According to DFT (PBEsol), Lu4As2SbBi [P2/m] has a volume of 24.9 Å³/atom. At the PET-OMat-S (machine-learned potential) level, La2Pt2SbP [P3m1] shows a volume of 23.6 Å³/atom. According to DFT (r2SCAN), LaAu2ZnAl [F222] has a volume of 21.0 Å³/atom. At the DFT (PBEsol) level, InAl4As4Sb [Cm] shows a volume of 25.2 Å³/atom. According to DFT (r2SCAN), Zr4FeCu3 [P4/mmm] (remark: doubtful) has a volume of 17.1 Å³/atom. At the DFT (r2SCAN) level, Bi4S5Se [C2/m] shows a volume of 29.3 Å³/atom. At the DFT (PBEsol) level, Ca2MgCoRh [C2/c] shows a volume of 20.6 Å³/atom. According to SevenNet-0 (machine-learned potential), Ba4LaO5 [I4] has a volume of 21.4 Å³/atom. According to DFT (PBEsol), NdCoAsO [P4/nmm] has a volume of 15.4 Å³/atom. At the DFT (r2SCAN) level, CaRuAsF [P4/nmm] shows a volume of 16.6 Å³/atom. According to vdW-DF2, MgCoNi2N [P4/mmm] has a volume of 11.8 Å³/atom. According to DFT (r2SCAN), TaTi3Mo2 [P4/mmm] has a volume of 16.6 Å³/atom.